With HSE06 on r2SCAN geometries, we obtain for an O atom (bonded to 4 In; 3.91 Å from the defect) at interstitial H (charge -1; as a hydroxyl; nearest metals Zn at 2.5 Å, Zn at 2.6 Å, In at 2.7 Å, In at 2.7 Å and In at 2.8 Å) in non-crystalline In-Zn oxide of metal composition In:Zn = 5:1 (remark: such values missed their lab check; a learned potential made the glass; it may ionize in a larger cell; metals trap two of the electrons, and in HSE06 such forms are almost never as stable as charge +1) a C_Q(¹⁷O) of 2.69 MHz.

With B3LYP-D4/C-PCM, we obtain for the aqueous cleavage of the Ge-O bond of GeH(SiH3)2-OH (a cluster model of SiGe) by water (3 further explicit waters, in pure water, associative path) (remark: this method missed its lab check) a Gibbs energy change at 25 °C on going from the structure at the foot of the ωB97M-V barrier to the one at its top of 93.7 kJ mol⁻¹.

With GGA-PBEsol, we obtain for the band of the antisymmetric Ir-C stretch of CH bonded to two C and Ir (mixed with the skeletal bend at CH bonded to two C and Ir; rock of CH2 bonded to two C; the higher in wavenumber of 2 such; 2 modes per cell) at the reacting site after the step O-H* + Ir(EtCp)(cod) → O-Ir(cod)* + EtCpH (cod = 1,5-cyclooctadiene) on α-cristobalite SiO2(101) slab bearing 4.9 single silanols (≡Si-OH) per square nanometer of surface (A_cell = 1.6 nm²) (remark: not checked against measurements; another conformer than in r2SCAN+rVV10; the product may have lower forms) an I_IR per cell (E ⊥ surface) of 0.1 km/mol.

Calculations on the B_Si–H complex near the Si(001)/Si3N4 interface (3.8 Å from interface 1 on the Si side) with HISS (remark: one site in one model; shallow levels aren't counted) yield a stable charge state throughout the Si band gap of 0.00 e.

With r2SCAN+rVV10, we obtain for the ligand transfer F* + BCl3 → Cl* + BFCl2, which hands Cl to a top Sc atom (originally bonded to 5 F; already with 1 Cl in place of as many F) on ScF3(100) (5-fold-coordinated site) (A = 1.62 nm² per surface cell) (remark: other bonds change too; the saddle covers only part of the step; the saddle may be that of another motion) a change in zero-point energy from the adsorbed state to the transition state of -0.04 eV and a ΔZPE of the transition state relative to the separated reactants of 0.01 eV.

Calculations on substitutional Zn on an Hf site near the amorphous HfO2/amorphous InGaZn4O7 interface (distance to interface 2 = 1.0 Å, in a-HfO2, O coordination number 7) with HSE06 hybrid DFT (remark: one site in one model; a metastable level; includes a wider rearrangement of the stack; involves a charge at which the stack's own anions bond to each other; not converged with the cell's size; this method missed its lab check) yield a +2/+1 CTL referenced to the VBM of amorphous InGaZn4O7 of 1.75 eV, a trap depth below the conduction band of amorphous InGaZn4O7, +2/+1 transition of 0.73 eV, a +2/+1 CTL referenced to the VBM of amorphous HfO2 of 1.74 eV and a trap depth below the conduction band of amorphous HfO2, +2/+1 transition of 3.82 eV.

Calculations on the H2O* + Cl* → HCl* + OH* step on the (101) facet of θ-phase CuAl2 with Al/Cu termination with optB88-vdW//rev-vdW-DF2 (remark: the same calculation in rev-vdW-DF2 missed its lab check; the top lies below the separated reactants or products) yield an E_act vs. separately adsorbed reactants of 0.55 eV.

With r2SCAN meta-GGA, we obtain for an O atom (bonded to 3 In and 1 Zn; 2.99 Å from the defect) at interstitial H (charge -1; as a hydroxyl; nearest metals In at 2.6 Å, In at 2.6 Å, In at 2.8 Å, In at 2.9 Å and Zn at 2.9 Å) in amorphous indium gallium zinc oxide with an atomic ratio of In:Ga:Zn = 10:1:1 (remark: such values missed their lab check; a learned potential made the glass; metals trap two of the electrons, and in HSE06 such forms are almost never as stable as charge +1; includes a lasting rearrangement of the glass) a C_Q(¹⁷O) of -2.56 MHz and an EFG asymmetry parameter η of 0.63.

Calculations on an atomic H overlayer on Cu(100) (10.2 H atoms per nm²) with rev-vdW-DF2 (remark: this method missed its lab check on pure metals; metastable, as a structure with another adatom moved lies lower) yield a Ē_ads per H atom (½ H2(g) reference, negative = exothermic) of -0.07 eV.

With HSE06//r2SCAN+rVV10, we obtain for GaN (10-10) slab with every top Ga bonded to one NH2 and every top N to one H, after swapping 6.1 NH2/nm² for Br (A = 0.99 nm² per surface cell) a highest occupied energy level in the top half of the slab with respect to vacuum of -6.76 eV and a CBM of the slab's upper half vs. vacuum of -4.28 eV.

Calculations on the recoil ejection of Hf from the surface of clean monoclinic HfO2(-111) surface (θ = 50° from the outward normal, φ random over open azimuths, Hf with 6 Hf-O surface bonds sitting 0.91 Å beneath the highest atom, 1.31 nm² cell, T = 0 K) with RPBE on r2SCAN geometries (remark: not checked against measurements) yield an unrelaxed binding energy of Hf (cost of removal as a neutral atom, all atoms fixed) of 22.29 eV.

With harmonic transition-state theory on optB88-vdW//rev-vdW-DF2, we obtain for the reaction TiCpCl2* → TiCl2* + (Cp)* on Si-terminated TiSi(210) (axes b < c < a) (remark: the same calculation in rev-vdW-DF2 missed its lab check on barriers; DFT didn't follow the whole path) a log10 k_f(200 °C) in s⁻¹ of 2.2, a log10 k_f(300 °C) in s⁻¹ of 4.1, a log10 k_f(400 °C) in s⁻¹ of 5.5 and a common logarithm of the rate constant of the back reaction in s⁻¹ per site, at 300 °C and unit coverages of 8.9.

With PBE0-D3(BJ)/SMD//B3LYP-D4 with no outer waters, we obtain for the binding of NO3⁻ to [Sn(NO3)(H2O)3]⁺ in water to form [Sn(NO3)2(H2O)2] and H2O (ligand, in any protonation state: nitrate) (remark: the same calculation in ωB97M-V/SMD missed its lab check; the method's mean absolute error on like measurements is 10.0 log units) a log10 of the complex formation constant at 25 °C of 1.2.

Calculations on the first intermediate in the aqueous cleavage of the Ge-N bond of GeF3-NHGe(OH)3 (a cluster model of the oxidised surface of a nitride of Ge) by H2O2 (keeping its O-O bond) (3 further explicit waters, etchant at 1 mol/L, associative path; at this point: adduct) with ωB97M-V/SMD//B3LYP-D4 yield a Ge(central)–N(leaving) Wiberg index of 0.82, an IAO charge on the central Ge atom of 1.85 e, an IAO charge on the leaving N of -1.09 e and a Ge–O Wiberg index for the newly created bond of 0.46.

With HSE06 on r2SCAN geometries, we obtain for an O atom (bonded to 3 In; 2.70 Å from the defect) at interstitial H (charge -1; as H on metal; nearest metals In at 1.9 Å, In at 2.8 Å, In at 2.8 Å, In at 3.1 Å and In at 3.5 Å) in amorphous In2O3 (remark: such values missed their lab check; a learned potential made the glass; usually not the lowest form at this charge) a C_Q(¹⁷O) of 6.11 MHz.

Calculations on tungsten on the hafnium site neighboring an oxygen vacancy (W_Hf–V_O) in ordered Hf0.5Zr0.5O2 (Pc) (polar orthorhombic phase, Hf and Zr in alternate (001) planes, charge -1, spin 1/2, on the O site with 1 Hf and 2 Zr at a mean 2.11 Å, about C1 symmetry, nucleus: Zr with 6 O at 2.15 to 2.40 Å and 1 W at 2.81 Å, 2.81 Å from the atom with the most spin) with DD-PBE0 on HSE06 geometries (remark: hardly checked against measurements for such a metal; this charge is never the stable one; the ground state is unsure; the isotropic part lacks core polarization) yield a ⁹¹Zr anisotropic hyperfine coupling constant b (A∥ = a + 2b) of 1.73 MHz.